HSE06 gives a H–Sc defect pair (Hᵢ–Sc_Hf) in monoclinic HfO₂ (P2₁/c, No. 14) (charge -1, spin 1/2, about C1 symmetry, nucleus: O with 1 H at 0.99 Å, 1 Sc at 2.12 Å and 2 Hf at 2.19 to 2.21 Å, 2.19 Å from the atom with the most spin) (remark: this charge is never the stable one) a net p spin on the atom (in its PAW sphere) of 0.039 electrons.